Simulation summary

compound & symmetry & system & functional & remark & result \\
\hline
Bi1 Sc4 Sn1 Te2 & No. 10 & - & r2SCAN+D3(BJ)-ATM+SOC & - & N(E) within ~0.2 eV of E$_{F}$ 0.349 states/eV per atom \\
Co3 Mo2 Si1 & No. 194 & - & PBEsol & - & incompressibility 291 GPa \\
Al1 Ir6 Y2 & No. 12 & on the lattice of Y2Pt6Al & SG4 & - & calculated VBM–CBM gap 0.00 eV \\
Mo4 S1 Se6 Te1 & No. 1 & - & HSE06+D3(BJ) & - & calculated VBM–CBM gap 0.00 eV \\
CdZrF6 & Cmme & - & HSE06 & - & calculated VBM–CBM gap 7.31 eV \\
FeCo5Zn2 & I4/mmm & - & PBEsol & - & net spin moment 1.15 Bohr magnetons per atom \\
Al5 As8 Ga3 & No. 8 & - & PBEsol & - & calculated minimum direct band gap 0.985 eV \\
Hf1 P2 Ti3 & No. 107 & - & PBEsol & - & c$_{33}$ 337.6 GPa; c$_{44}$ 90.11 GPa; Poisson's ratio (Voigt–Reuss–Hill average) 0.270; polycrystalline longitudinal elastic wave velocity v$_{l}$ 6.366 km/s; isotropic aggregate V$_{S}$ 3.573 km/s; θ$_{D}$^el 479.9 K \\
Cu2 Mn1 Se4 Y1 & No. 121 & - & MS-PBEl & doubtful: it includes the strain energy of another functional's geometry & ΔH$_{f}$ -0.68 eV atom⁻¹ \\
Mn1 Pb4 Se2 Te3 & No. 107 & - & TPSSh & not the ground state & calculated VBM–CBM gap 0.80 eV \\
HfTi3MoTe10 & P3m1 & - & PBEsol+DMFT & - & calculated VBM–CBM gap 0.00 eV \\
Pb1 Rb2 Sb2 & No. 72 & - & HSE06 & - & calculated minimum direct band gap 0.897 eV; arithmetic mean of the Voigt and Reuss shear moduli 5.34 GPa; Hill-averaged Young's modulus 14.19 GPa; Poisson's ratio (Voigt–Reuss–Hill average) 0.330; polycrystalline longitudinal elastic wave velocity v$_{l}$ 2.154 km/s; isotropic aggregate V$_{S}$ 1.086 km/s \\
Br1 Cs1 F2 & No. 166 & on the lattice of CsClF2 & PBEsol & - & CBM effective mass 1.21 m₀ \\
Ti2Ru6C & Fm-3m & - & LDA & - & N(E) within ~0.2 eV of E$_{F}$ 0.938 states/eV per atom \\
Ag1 In3 N2 Se2 & No. 115 & - & PBEsol & - & mean atomic volume 20.6 Å3/atom \\
FePd2Se2 & Ibam & - & HSE06 & - & N(E) within ~0.2 eV of E$_{F}$ 0.321 states/eV per atom; spin polarisation in the vicinity of the Fermi level 19.95 %; largest local spin magnetic moment μ$_{spin}$ 2.845 μ_B \\